| Compound | Space group | Method | Mean atomic volume [A^3/atom] |
|---|---|---|---|
| Gd2Pt8P | Amm2 | r²SCAN | 18.0 |